Computed values

Crystal	Symmetry	Method	Result
Ba2 Ga2 Sn3	No. 12	DFT (r2SCAN)	nearest neighbours (Ga–Ga) 2.55 Å; nearest neighbours (Ga–Sn) 2.77 Å; nearest neighbours (Ba–Ga) 3.50 Å
NiBi2	Pnma	r2SCAN+rVV10	nearest neighbours (Ni–Ni) 2.63 Å; nearest neighbours (Ni–Bi) 2.70 Å
Co1 Mg2 Pd9	No. 123	DFT (r2SCAN)	nearest neighbours (Co–Pd) 2.71 Å; nearest neighbours (Pd–Pd) 2.71 Å; nearest neighbours (Mg–Pd) 2.76 Å
Ir1 Ni2 Sc1	No. 123	DFT (r2SCAN)	nearest neighbours (Ni–Ni) 2.66 Å; nearest neighbours (Sc–Ir) 2.66 Å
Ba2 O6 Ta1 Tl1	No. 87	DFT (r2SCAN)	nearest neighbours (Ta–O) 1.99 Å; nearest neighbours (Tl–O) 2.24 Å; nearest neighbours (Ba–O) 2.81 Å
B3 Ru2 Sc1	No. 63	DFT (r2SCAN)	nearest neighbours (B–B) 1.72 Å; nearest neighbours (Ru–B) 2.17 Å; nearest neighbours (Sc–B) 2.51 Å
Zr2NiBi	P21/m	DFT (r2SCAN)	nearest neighbours (Zr–Ni) 2.65 Å; nearest neighbours (Ni–Bi) 2.71 Å
Cu5AlSi2	Pbam	DFT (r2SCAN)	nearest neighbours (Cu–Si) 2.52 Å; nearest neighbours (Cu–Al) 2.57 Å
Co1 Ga2 Ru1	No. 123	DFT (r2SCAN)	nearest neighbours (Co–Ga) 2.55 Å; nearest neighbours (Ru–Ga) 2.55 Å
Ba1 Ca1 Mo2 O8	No. 119	DFT (r2SCAN)	nearest neighbours (Mo–O) 1.76 Å; nearest neighbours (Ca–O) 2.53 Å; nearest neighbours (Ba–O) 2.58 Å
Gd1 Np1 O6 Ra2	No. 225	DFT (r2SCAN)	nearest neighbours (Np–O) 2.14 Å; nearest neighbours (Gd–O) 2.28 Å; nearest neighbours (Ra–O) 3.13 Å
Cs3PuO4(OH)2·H2O	No. 14	r2SCAN+U	nearest neighbours (O–H) 0.97 Å; nearest neighbours (Pu–O) 1.87 Å; nearest neighbours (Cs–O) 3.01 Å
Bi1 O6 Rb1 Ti2	No. 15	DFT (r2SCAN)	nearest neighbours (Ti–O) 1.75 Å; nearest neighbours (Bi–O) 2.10 Å; nearest neighbours (Rb–O) 2.73 Å
C2H6Cl4STe	P21/c	r2SCAN+rVV10	nearest neighbours (C–H) 1.09 Å; nearest neighbours (C–S) 1.80 Å; nearest neighbours (Te–Cl) 2.38 Å
Cu2 Si1 Zr1	No. 63	DFT (r2SCAN)	nearest neighbours (Cu–Si) 2.42 Å; nearest neighbours (Zr–Si) 2.72 Å
Cs3 O5 Re1	No. 63	DFT (r2SCAN)	nearest neighbours (Re–O) 1.79 Å; nearest neighbours (Cs–O) 2.99 Å
Ac1 Eu1 Pd4	No. 216	DFT (r2SCAN)	nearest neighbours (Pd–Pd) 2.78 Å; nearest neighbours (Eu–Pd) 3.26 Å; nearest neighbours (Ac–Pd) 3.27 Å
Au2 Cu1 Pd5	No. 139	DFT (r2SCAN)	nearest neighbours (Cu–Au) 2.75 Å; nearest neighbours (Pd–Au) 2.75 Å; nearest neighbours (Pd–Pd) 2.75 Å
Ge1 Ti2	No. 129	DFT (r2SCAN)	nearest neighbours (Ti–Ge) 2.62 Å; nearest neighbours (Ti–Ti) 2.62 Å
Au1 Cu1 Ta2	No. 25	DFT (r2SCAN)	nearest neighbours (Cu–Au) 2.73 Å; nearest neighbours (Ta–Cu) 2.74 Å; nearest neighbours (Ta–Au) 2.76 Å
Hf2 In3	No. 83	DFT (r2SCAN)	nearest neighbours (In–In) 2.96 Å; nearest neighbours (Hf–In) 2.97 Å
Ca1 Mg3 N4 Si1	No. 88	DFT (r2SCAN)	nearest neighbours (Si–N) 1.75 Å; nearest neighbours (Mg–N) 1.97 Å; nearest neighbours (Ca–N) 2.53 Å
Ge1 Ir4 Sb3 Sr2	No. 115	DFT (r2SCAN)	nearest neighbours (Ir–Ge) 2.57 Å; nearest neighbours (Ir–Sb) 2.57 Å; nearest neighbours (Sr–Sb) 3.40 Å
Ag1 Au2 Sn1	No. 59	DFT (r2SCAN)	nearest neighbours (Au–Ag) 2.94 Å; nearest neighbours (Au–Sn) 2.95 Å
Ag1 Cu2 O4	No. 2	DFT (r2SCAN)	nearest neighbours (Cu–O) 1.81 Å; nearest neighbours (Ag–O) 2.08 Å
Ca1 Mg6 Y2	No. 191	DFT (r2SCAN)	nearest neighbours (Mg–Mg) 2.96 Å; nearest neighbours (Ca–Ca) 3.43 Å; nearest neighbours (Y–Y) 3.43 Å
Ca1 Cd2 Cl6	No. 146	r2SCAN+rVV10	nearest neighbours (Cd–Cl) 2.60 Å; nearest neighbours (Ca–Cl) 2.70 Å
Cl1 Lu1 O3 Ra2	No. 129	DFT (r2SCAN)	nearest neighbours (Lu–O) 2.08 Å; nearest neighbours (Ra–O) 2.68 Å; nearest neighbours (Lu–Cl) 3.16 Å
ZrWCr	Imma	DFT (r2SCAN)	nearest neighbours (Cr–Cr) 2.60 Å; nearest neighbours (W–W) 2.63 Å; nearest neighbours (Zr–W) 3.06 Å
GdSi3N5	P212121	DFT (r2SCAN)	nearest neighbours (Si–N) 1.67 Å; nearest neighbours (Gd–N) 2.33 Å
Ag1 Co2 F8 Mg1	No. 38	r2SCAN+U	nearest neighbours (Co–F) 1.98 Å; nearest neighbours (Mg–F) 1.98 Å; nearest neighbours (Ag–F) 2.11 Å
Ga1 Pd6 Zr1	No. 123	DFT (r2SCAN)	nearest neighbours (Pd–Ga) 2.75 Å; nearest neighbours (Pd–Pd) 2.75 Å; nearest neighbours (Zr–Pd) 2.81 Å